Calculated properties

ZrHf$_2$GeSi$_2$N$_8$ (C2, monoclinic) by GGA-PBEsol => shortest center-to-vertex distance in the Si coordination polyhedron 1.709 Å, largest Si–ligand distance in the first coordination shell 1.773 Å
Ge3SiO8 (C2/m) by GGA-PBEsol => shortest center-to-vertex distance in the Si coordination polyhedron 1.784 Å, largest Si–ligand distance in the first coordination shell 1.835 Å
GeSi$_2$ (C2/m, monoclinic) by GGA-PBE => shortest center-to-vertex distance in the Si coordination polyhedron 2.358 Å, largest Si–ligand distance in the first coordination shell 2.435 Å
Ti7NiSi8 (Cm) by GGA-PBEsol => shortest center-to-vertex distance in the Si coordination polyhedron 2.368 Å, largest Si–ligand distance in the first coordination shell 2.777 Å
SnSiO4 (P2) by r2SCAN meta-GGA => shortest center-to-vertex distance in the Si coordination polyhedron 1.617 Å, largest Si–ligand distance in the first coordination shell 1.645 Å
Ti$_4$GeSi$_7$ (C2, monoclinic) by r2SCAN meta-GGA => shortest center-to-vertex distance in the Si coordination polyhedron 2.496 Å, largest Si–ligand distance in the first coordination shell 3.233 Å
PdIrTi$_2$Si$_4$ (Pm, monoclinic) by r2SCAN meta-GGA => shortest center-to-vertex distance in the Si coordination polyhedron 2.401 Å, largest Si–ligand distance in the first coordination shell 2.942 Å
Sn$_4$SiGe$_3$ (Cm, monoclinic) by GGA-PBEsol => shortest center-to-vertex distance in the Si coordination polyhedron 2.463 Å, largest Si–ligand distance in the first coordination shell 2.607 Å
SnSi$_{11}$ (Cm, monoclinic) by GGA-PBE => shortest center-to-vertex distance in the Si coordination polyhedron 2.350 Å, largest Si–ligand distance in the first coordination shell 2.571 Å
Ti$_3$HfSi$_4$ (P2$_1$/m, monoclinic) by GGA-PBE => shortest center-to-vertex distance in the Si coordination polyhedron 2.385 Å, largest Si–ligand distance in the first coordination shell 2.858 Å
Pd$_3$PtGe$_2$Si$_2$ (Pm, monoclinic) by r2SCAN meta-GGA => shortest center-to-vertex distance in the Si coordination polyhedron 2.406 Å, largest Si–ligand distance in the first coordination shell 2.909 Å
Ni$_4$GeSi$_3$ (Pm, monoclinic) by GGA-PBE => shortest center-to-vertex distance in the Si coordination polyhedron 2.281 Å, largest Si–ligand distance in the first coordination shell 2.753 Å
Co$_4$RuSi$_{10}$ (C2/m, monoclinic) by GGA-PBE => shortest center-to-vertex distance in the Si coordination polyhedron 2.276 Å, largest Si–ligand distance in the first coordination shell 2.856 Å
PtTi$_3$Si$_4$ (Pm, monoclinic) by GGA-PBEsol => shortest center-to-vertex distance in the Si coordination polyhedron 2.429 Å, largest Si–ligand distance in the first coordination shell 2.777 Å
Si$_5$C$_3$ (Pm, monoclinic) by r2SCAN meta-GGA => shortest center-to-vertex distance in the Si coordination polyhedron 1.845 Å, largest Si–ligand distance in the first coordination shell 2.043 Å
Al$_8$C$_3$Si$_3$ (Cm, monoclinic) by GGA-PBEsol => shortest center-to-vertex distance in the Si coordination polyhedron 2.424 Å, largest Si–ligand distance in the first coordination shell 2.885 Å
Al$_2$GeSiO$_7$ (Cm, monoclinic) by GGA-PBEsol => shortest center-to-vertex distance in the Si coordination polyhedron 1.594 Å, largest Si–ligand distance in the first coordination shell 1.694 Å
SnSi$_4$Ge$_5$ (Cm, monoclinic) by r2SCAN meta-GGA => shortest center-to-vertex distance in the Si coordination polyhedron 2.384 Å, largest Si–ligand distance in the first coordination shell 2.425 Å
Ge$_3$Si$_5$ (Cm, monoclinic) by GGA-PBEsol => shortest center-to-vertex distance in the Si coordination polyhedron 2.341 Å, largest Si–ligand distance in the first coordination shell 2.407 Å
SiO$_2$ (silica) (Cc, monoclinic) by r2SCAN meta-GGA => shortest center-to-vertex distance in the Si coordination polyhedron 1.603 Å, largest Si–ligand distance in the first coordination shell 1.616 Å
Mo$_2$SiGe$_3$ (Pm, monoclinic) by r2SCAN meta-GGA => shortest center-to-vertex distance in the Si coordination polyhedron 2.497 Å, largest Si–ligand distance in the first coordination shell 3.024 Å
GeSi$_3$O$_8$ (C2, monoclinic) by GGA-PBE => shortest center-to-vertex distance in the Si coordination polyhedron 1.635 Å, largest Si–ligand distance in the first coordination shell 1.648 Å
Fe$_4$TiLaSi$_4$ (C2/m, monoclinic) by GGA-PBE => shortest center-to-vertex distance in the Si coordination polyhedron 2.199 Å, largest Si–ligand distance in the first coordination shell 2.470 Å
Si$_3$C$_2$Ge (Cm, monoclinic) by GGA-PBEsol => shortest center-to-vertex distance in the Si coordination polyhedron 1.879 Å, largest Si–ligand distance in the first coordination shell 2.293 Å
Ge$_3$Si$_3$N$_8$ (C2, monoclinic) by GGA-PBEsol => shortest center-to-vertex distance in the Si coordination polyhedron 1.733 Å, largest Si–ligand distance in the first coordination shell 1.761 Å
Ir2PdNiSi4 (Pm) by GGA-PBE => shortest center-to-vertex distance in the Si coordination polyhedron 2.371 Å, largest Si–ligand distance in the first coordination shell 2.829 Å
NiCo$_3$RuSi$_{10}$ (Cm, monoclinic) by r2SCAN meta-GGA => shortest center-to-vertex distance in the Si coordination polyhedron 2.278 Å, largest Si–ligand distance in the first coordination shell 2.932 Å
CoNiGeSi (P21) by GGA-PBE => shortest center-to-vertex distance in the Si coordination polyhedron 2.359 Å, largest Si–ligand distance in the first coordination shell 2.879 Å
TiHfGeSi$_3$ (C2, monoclinic) by DFT-LDA => shortest center-to-vertex distance in the Si coordination polyhedron 2.563 Å, largest Si–ligand distance in the first coordination shell 3.294 Å